With RPBE, we obtain for silicon-site tungsten (W_Si) in nickel silicide NiSi2 [Fm-3m, cubic] (remark: not checked against measurements; the real crystal may never be dilute in its defects; only metastable, as the same atoms are lower as a pair) a relative formation energy of W (most stable site = 0) under extreme Ni-rich conditions, at which a native defect forms at no energy cost of 0.74 eV.